Calculated properties

antiperovskite Y3TlC (space group #221), crystal structure from r2SCAN by LAK + Boltzmann transport with a constant mean free path (remark: not checked against measurements; its Fermi surface is small, so slight doping could change this greatly) → [ρ(B) − ρ(0)]/ρ(0) (orbital, B ⊥ J, mean of three axes, Bλ = 100 T nm) 7.9 %, [ρ(B) − ρ(0)]/ρ(0) (orbital, B ⊥ J, mean of three axes, Bλ = 1000 T nm) 250 %, orbital LMR at B × MFP = 100 T nm (mean of three axes) 1.8 %, orbital LMR at B × MFP = 1000 T nm (mean of three axes) 14 %
beta-NbPd3, DFT-r2SCAN optimised structure, c0 < a0 < b0 by r2SCAN + Boltzmann transport with a constant mean free path (remark: not checked against measurements) → [ρ(B) − ρ(0)]/ρ(0) (orbital, B ⊥ J, mean of three axes, Bλ = 100 T nm) 1.6 %, [ρ(B) − ρ(0)]/ρ(0) (orbital, B ⊥ J, mean of three axes, Bλ = 1000 T nm) 53 %, orbital LMR at B × MFP = 100 T nm (mean of three axes) 0.50 %, orbital LMR at B × MFP = 1000 T nm (mean of three axes) 8.9 %
Li2CuAs (space group P63/mmc), r2SCAN structure by r2SCAN + Boltzmann transport with a constant mean free path (remark: not checked against measurements) → [ρ(B) − ρ(0)]/ρ(0) (orbital, B ⊥ J, mean of three axes, Bλ = 100 T nm) 3.7 %, [ρ(B) − ρ(0)]/ρ(0) (orbital, B ⊥ J, mean of three axes, Bλ = 1000 T nm) 76 %, orbital LMR at B × MFP = 100 T nm (mean of three axes) 0.19 %, orbital LMR at B × MFP = 1000 T nm (mean of three axes) 3.2 %
LuRuB2 (space group Pnma), r2SCAN structure, axes b < a < c by r2SCAN + Boltzmann transport with a constant mean free path (remark: not checked against measurements) → [ρ(B) − ρ(0)]/ρ(0) (orbital, B ⊥ J, mean of three axes, Bλ = 100 T nm) 2.5 %, [ρ(B) − ρ(0)]/ρ(0) (orbital, B ⊥ J, mean of three axes, Bλ = 1000 T nm) 64 %, orbital LMR at B × MFP = 100 T nm (mean of three axes) 1.3 %, orbital LMR at B × MFP = 1000 T nm (mean of three axes) 20 %
Hf2Ni2Sn (space group #136), crystal structure from r2SCAN by PBEsol + Boltzmann transport with a constant mean free path (remark: not checked against measurements) → [ρ(B) − ρ(0)]/ρ(0) (orbital, B ⊥ J, mean of three axes, Bλ = 100 T nm) 2.6 %, [ρ(B) − ρ(0)]/ρ(0) (orbital, B ⊥ J, mean of three axes, Bλ = 1000 T nm) 70 %, orbital LMR at B × MFP = 100 T nm (mean of three axes) 0.97 %, orbital LMR at B × MFP = 1000 T nm (mean of three axes) 18 %
K2Mg5Sn3 (space group #139), crystal structure from r2SCAN by r2SCAN + Boltzmann transport with a constant mean free path (remark: not checked against measurements) → [ρ(B) − ρ(0)]/ρ(0) (orbital, B ⊥ J, mean of three axes, Bλ = 100 T nm) 6.3 %, [ρ(B) − ρ(0)]/ρ(0) (orbital, B ⊥ J, mean of three axes, Bλ = 1000 T nm) 140 %, orbital LMR at B × MFP = 100 T nm (mean of three axes) 2.4 %, orbital LMR at B × MFP = 1000 T nm (mean of three axes) 23 %
rhodium silicide (space group #62), r2SCAN-optimized geometry with lattice parameters b < a < c by LAK + Boltzmann transport with a constant mean free path (remark: not checked against measurements) → [ρ(B) − ρ(0)]/ρ(0) (orbital, B ⊥ J, mean of three axes, Bλ = 100 T nm) 2.7 %, [ρ(B) − ρ(0)]/ρ(0) (orbital, B ⊥ J, mean of three axes, Bλ = 1000 T nm) 72 %, orbital LMR at B × MFP = 100 T nm (mean of three axes) 1.3 %, orbital LMR at B × MFP = 1000 T nm (mean of three axes) 30 %
Hf3P2 (space group #62), crystal structure from r²SCAN, cell edges b, c, a in order of increasing length by r2SCAN + Boltzmann transport with a constant mean free path (remark: not checked against measurements) → [ρ(B) − ρ(0)]/ρ(0) (orbital, B ⊥ J, mean of three axes, Bλ = 100 T nm) 3.1 %, [ρ(B) − ρ(0)]/ρ(0) (orbital, B ⊥ J, mean of three axes, Bλ = 1000 T nm) 59 %, orbital LMR at B × MFP = 100 T nm (mean of three axes) 1.2 %, orbital LMR at B × MFP = 1000 T nm (mean of three axes) 17 %